Compound & Theory & Remark & ΔE of dissociation at 0 K [eV] \\
\hline
gas-phase dissociation ScCl2(SMe)⁺ → ScCl2 + SMe⁺ (rearranged) & ωB97M-V//ωB97X-D3(BJ) & not checked against measurements; unsure, as CCSD(T) disagrees & 2.55 \\